{"compound": "Rh4CuGa3", "space_group": "Pmmm", "method": "r²SCAN", "imaginary part of the interband dielectric function at 0.5 eV": 44, "imaginary part of the interband dielectric function at 0.75 eV": 30, "imaginary part of the interband dielectric function at 1 eV": 27, "imaginary part of the interband dielectric function at 1.25 eV": 24, "imaginary part of the interband dielectric function at 1.5 eV": 24, "imaginary part of the interband dielectric function at 2 eV": 20}
{"compound": "silver plutonium sulfide Ag2PuS3", "space_group": "Immm, No. 71", "method": "r²SCAN", "magnetization M [μB/atom]": 0.68}
{"compound": "Rb3CuHg2Cl8", "space_group": "P-3m1", "method": "r2SCAN+rVV10 shifted to the HSE06 gap", "n(E ⊥ c) at 589 nm": 2.31, "refractive index n in the crystallographic c direction at λ = 589 nm": 2.18}
{"compound": "C4H4ClCuN2S", "space_group": "P-1, No. 2", "method": "r2SCAN + spin-orbit coupling", "VB spin splitting [meV]": 0.00, "VB spin-splitting coefficient α [eV Å]": 0.00, "conduction band spin-splitting energy [meV]": 0.00, "SOC-induced spin-splitting parameter α (conduction band) [eV Å]": 0.00}
{"compound": "PuIBrF", "space_group": "R3m, No. 160", "method": "r2SCAN+rVV10", "magnetization M [μB/atom]": 1.25}
{"compound": "Bi2LaIO8", "space_group": "Cmmm, No. 65", "method": "r²SCAN", "ΔE_f [eV atom⁻¹]": -1.42}
{"compound": "lanthanum scandium germanide LaScGe3", "space_group": "P63/mmc, No. 194", "method": "r²SCAN", "5d-projected electron count per La site in the occupied bands": 2.0, "band center ε_5d − E_F of occupied La states [eV]": -2.61, "4f-projected electron count per La site in the occupied bands": 0.2, "band center ε_4f − E_F of occupied La states [eV]": -1.11, "3d-projected electron count per Sc site in the occupied bands": 1.9, "band center ε_3d − E_F of occupied Sc states [eV]": -1.67}
{"compound": "Nb-Pt-Ga compound NbPtGa", "space_group": "F-43m, No. 216", "method": "HSE", "computed minimum direct band gap [eV]": 1.07, "computed band gap including spin-orbit coupling [eV]": 0.92, "computed SOC-corrected minimum direct gap [eV]": 0.92}